First-principles data

formula, case, functional, remark, Bader charge of the reacting Ru atom at the transition state [e], Bader charge of the reacting Hf atom at the transition state [e], Bader charge of the reacting N atom at the transition state [e]
"Ru (0001), bare", "reaction HfCp(NMe2)3 → Hf(C5H5)(NMe2)2* + NMe2* (HfCp(NMe2)3 = (cyclopentadienyl)tris(dimethylamido)hafnium) at a full inhibitor layer of CF3COOH (bound by CF3COOH → C2O2F3* + ½ H2; 6.3 per nm²), less one molecule per cell,, slab cell with a surface area of 1.57 nm²", r²SCAN+rVV10, "an unconfirmed saddle; the inhibitors move aside, over an unknown barrier", 0.02, 2.31, -1.15